DFT results

F-43m GaP containing 7.7×10²⁰ cm⁻³ of Mg_Ga defects (3.12% of Ga sites), periodically repeated neutral dopants, lattice constants fixed at the undoped r2SCAN values, no SOC by TASK on r2SCAN geometries (remark: not checked against measurements) => depth of EF below the valence-band edge for rigid undoped-host bands with the same hole count 0.229 eV, density of states at the Fermi energy for a rigid-band model of the pristine host with equal hole density 5.2e+21 per eV per cm³
F-43m InP containing 6.1×10²⁰ cm⁻³ of Ca_In defects (3.12% of In sites), neutral dopant repeated periodically, cell clamped at the dopant-free r2SCAN+rVV10 lattice, SO coupling ignored by LAK on r2SCAN geometries (remark: not checked against measurements) => hole Fermi energy (Ev − EF) with the acceptors replaced by host atoms and their holes compensated by jellium 0.165 eV
F-43m BAs containing 5.7×10²⁰ cm⁻³ of Ge_As defects (1.56% of As sites), periodically repeated neutral dopants, lattice constants fixed at the undoped r2SCAN values, no SOC by HSE06 on r2SCAN geometries (remark: not checked against measurements) => hole Fermi energy (Ev − EF) with the acceptors replaced by host atoms and their holes compensated by jellium 0.253 eV
F-43m AlSb containing 5.4×10²⁰ cm⁻³ of Mg_Al defects (3.12% of Al sites), neutral dopant repeated periodically, cell clamped at the dopant-free r2SCAN+rVV10 lattice, SO coupling ignored by TASK on r2SCAN geometries (remark: not checked against measurements) => height of the valence-band maximum (VBM) above the Fermi energy 0.166 eV, EC − EF 2.227 eV
bulk ZnSe (F-43m) in which As substitutes for 6.25% of the Se (N_As = 1.4×10²¹ cm⁻³), periodically repeated neutral dopants, lattice constants fixed at the undoped r2SCAN values, no SOC by LAK on r2SCAN geometries (remark: not checked against measurements) => height of the valence-band maximum (VBM) above the Fermi energy 0.153 eV, EC − EF 2.315 eV
bulk AlAs (F-43m) in which Mg substitutes for 6.25% of the Al (N_Mg = 1.4×10²¹ cm⁻³), periodically repeated neutral dopants, lattice constants fixed at the undoped r2SCAN values, no SOC by TASK on r2SCAN geometries (remark: not checked against measurements) => height of the valence-band maximum (VBM) above the Fermi energy 0.189 eV, EC − EF 2.622 eV
F-43m InSb containing 4.5×10²⁰ cm⁻³ of Ge_Sb defects (3.12% of Sb sites), neutral dopant repeated periodically, cell clamped at the dopant-free r2SCAN+rVV10 lattice, SO coupling ignored by r2SCAN (remark: not checked against measurements) => height of the valence-band maximum (VBM) above the Fermi energy 0.197 eV, EC − EF 0.277 eV
F-43m GaSb containing 5.5×10²⁰ cm⁻³ of Hg_Ga defects (3.12% of Ga sites), neutral dopant repeated periodically, cell clamped at the dopant-free r2SCAN+rVV10 lattice, SO coupling ignored by LAK on r2SCAN geometries (remark: not checked against measurements) => hole Fermi energy (Ev − EF) with the acceptors replaced by host atoms and their holes compensated by jellium 0.254 eV
F-43m CdTe containing 9.0×10²⁰ cm⁻³ of Li_Cd defects (6.25% of Cd sites), neutral dopant repeated periodically, cell clamped at the dopant-free r2SCAN+rVV10 lattice, SO coupling ignored by r2SCAN (remark: not checked against measurements) => depth of EF below the valence-band edge for rigid undoped-host bands with the same hole count 0.198 eV, density of states at the Fermi energy for a rigid-band model of the pristine host with equal hole density 7.1e+21 per eV per cm³
BAs (F-43m) with Be on 6.25% of the B sites (2.3×10²¹ cm⁻³), periodic array of neutral dopants, at the undoped r2SCAN lattice, no spin-orbit coupling by LAK on r2SCAN geometries (remark: not checked against measurements) => depth of EF below the valence-band edge for rigid undoped-host bands with the same hole count 0.590 eV, density of states at the Fermi energy for a rigid-band model of the pristine host with equal hole density 6.5e+21 per eV per cm³
ZnTe (F-43m) with Sb on 3.12% of the Te sites (5.6×10²⁰ cm⁻³), periodic array of neutral dopants, at the undoped r2SCAN+rVV10 lattice, no spin-orbit coupling by TASK on r2SCAN geometries (remark: not checked against measurements) => depth of EF below the valence-band edge for rigid undoped-host bands with the same hole count 0.164 eV, density of states at the Fermi energy for a rigid-band model of the pristine host with equal hole density 5.1e+21 per eV per cm³
vanadium-doped 2H-WSe2 (P63/mmc) at a doping level of 6.7×10²⁰ atoms/cm³ (4.17% W-site substitution), bulk layered structure, periodically repeated neutral impurities, r2SCAN+rVV10 lattice of the pure host, spin-orbit coupling not included by r2SCAN on r2SCAN+rVV10 geometries (remark: not checked against measurements; the sampled k-points may miss some valleys) => hole Fermi energy (Ev − EF) with the acceptors replaced by host atoms and their holes compensated by jellium 0.293 eV
crystalline Si3Ge (P-4m2) with 1.9×10²⁰ cm⁻³ of Ga impurities at 0.521% Si-site occupancy, long-range-ordered alloy, q = 0 dopant with periodic images, nearest neighbors 2 Si and 2 Ge, r2SCAN lattice of the undoped host, site point group mm2, no SOC by LAK on r2SCAN geometries (remark: not checked against measurements; another form is close in energy, and other methods may prefer it) => hole Fermi energy (Ev − EF) with the acceptors replaced by host atoms and their holes compensated by jellium 0.120 eV
F-43m GaP containing 7.7×10²⁰ cm⁻³ of Zn_Ga defects (3.12% of Ga sites), periodically repeated neutral dopants, lattice constants fixed at the undoped r2SCAN values, no SOC by LAK on r2SCAN geometries (remark: not checked against measurements) => hole Fermi energy (Ev − EF) with the acceptors replaced by host atoms and their holes compensated by jellium 0.207 eV
F-43m AlSb containing 5.4×10²⁰ cm⁻³ of Ge_Sb defects (3.12% of Sb sites), neutral dopant repeated periodically, cell clamped at the dopant-free r2SCAN+rVV10 lattice, SO coupling ignored by LAK on r2SCAN geometries (remark: not checked against measurements) => height of the valence-band maximum (VBM) above the Fermi energy 0.176 eV, EC − EF 1.791 eV
bulk AlSb (F-43m) in which Si substitutes for 6.25% of the Sb (N_Si = 1.1×10²¹ cm⁻³), neutral dopant repeated periodically, cell clamped at the dopant-free r2SCAN+rVV10 lattice, SO coupling ignored by HSE06 on r2SCAN geometries (remark: not checked against measurements) => hole Fermi energy (Ev − EF) with the acceptors replaced by host atoms and their holes compensated by jellium 0.280 eV
F-43m AlP containing 7.6×10²⁰ cm⁻³ of Be_Al defects (3.12% of Al sites), periodically repeated neutral dopants, lattice constants fixed at the undoped r2SCAN values, no SOC by TASK on r2SCAN geometries (remark: not checked against measurements) => hole Fermi energy (Ev − EF) with the acceptors replaced by host atoms and their holes compensated by jellium 0.132 eV
bulk BAs (F-43m) in which Zn substitutes for 6.25% of the B (N_Zn = 2.3×10²¹ cm⁻³), periodically repeated neutral dopants, lattice constants fixed at the undoped r2SCAN values, no SOC by LAK on r2SCAN geometries (remark: not checked against measurements) => depth of EF below the valence-band edge for rigid undoped-host bands with the same hole count 0.590 eV, density of states at the Fermi energy for a rigid-band model of the pristine host with equal hole density 6.5e+21 per eV per cm³
bulk AlAs (F-43m) in which C substitutes for 6.25% of the As (N_C = 1.4×10²¹ cm⁻³), periodically repeated neutral dopants, lattice constants fixed at the undoped r2SCAN values, no SOC by TASK on r2SCAN geometries (remark: not checked against measurements) => hole Fermi energy (Ev − EF) with the acceptors replaced by host atoms and their holes compensated by jellium 0.231 eV
heavily P-doped γ-InSe (R3m), [P] = 3.4×10²⁰ cm⁻³ (2% of Se sites), bulk, supercell with neutral dopants, site next to 3 In in the lower (−z) half-layer, fixed undoped r2SCAN+rVV10 lattice, Wyckoff site symmetry 3m, spin-orbit coupling omitted by LAK on r2SCAN+rVV10 geometries (remark: not checked against measurements; another form is close in energy, and other methods may prefer it) => depth of EF below the valence-band edge for rigid undoped-host bands with the same hole count 0.237 eV, density of states at the Fermi energy for a rigid-band model of the pristine host with equal hole density 2.4e+21 per eV per cm³
bulk AlSb (F-43m) in which Be substitutes for 6.25% of the Al (N_Be = 1.1×10²¹ cm⁻³), neutral dopant repeated periodically, cell clamped at the dopant-free r2SCAN+rVV10 lattice, SO coupling ignored by TASK on r2SCAN geometries (remark: not checked against measurements) => hole Fermi energy (Ev − EF) with the acceptors replaced by host atoms and their holes compensated by jellium 0.283 eV
GaAs (F-43m) with Sn on 3.12% of the As sites (6.9×10²⁰ cm⁻³), periodic array of neutral dopants, at the undoped r2SCAN lattice, no spin-orbit coupling by LAK on r2SCAN geometries (remark: not checked against measurements) => height of the valence-band maximum (VBM) above the Fermi energy 0.182 eV, EC − EF 1.398 eV
InAlP2 (P-4m2) with Be on 6.25% of the In sites (6.8×10²⁰ cm⁻³), ordered alloy, periodic array of neutral dopants, at the undoped r2SCAN lattice, no spin-orbit coupling by TASK on r2SCAN geometries (remark: not checked against measurements) => depth of EF below the valence-band edge for rigid undoped-host bands with the same hole count 0.220 eV, density of states at the Fermi energy for a rigid-band model of the pristine host with equal hole density 6.5e+21 per eV per cm³